First-principles data

We ran HSE06@PBE on a sheet of MoSe2 (two layers, parallel, Se over a hollow) (remark: doubtful) and found that its electron affinity (EA) is 3.5 eV.
When a sheet of GaSe is calculated with r2SCAN+D4, the electron affinity (EA) is 3.6 eV.
We ran rev-vdW-DF2 on a 2D sheet of Te2W (2L, parallel orientation, Te eclipsing Te) and found that its electron affinity (EA) is 3.8 eV.
When a 2D sheet of STeW (parallel-stacked bilayer, S on top of W) is calculated with LDA (remark: doubtful), the electron affinity (EA) is 3.3 eV.